Simulation summary

Calculations on hexagonal Cu3Ta7O19 (P63/m, #176) with r2SCAN yield a Δa/a0 in percent at a ΔV/V0 of 1% of 0.35 and a relative change in cell parameter c (%) for a relative volume change of 1% of 0.29. With HSE06, we obtain for the Pt 4f7/2 XPS peak of orthorhombic BaPtZn3 (Imma, #74) an electron binding energy with the Fermi level taken as zero of 70.67 eV. With r2SCAN+U, we obtain for monoclinic BaMn3(P2O7)2 (P21/c, #14) (at a temperature of 300 K) a lattice thermal conductivity (κl) along [100] of 2.4 W/(m·K), a b-axis lattice thermal conductivity of 1.9 W/(m·K) and a LTC along the c-axis of 2.3 W/(m·K). With r2SCAN+U, we obtain for triclinic CuMn2(PO4)3 (P-1, #2) (at a temperature of 300 K) a cubic anharmonicity of the forces at classical thermal amplitudes as a percentage of the harmonic term of 14, a four-phonon scattering as a percentage of all scattering of heat-carrying phonons of 18 and a percentage contribution of tunneling to thermal conductivity of 48.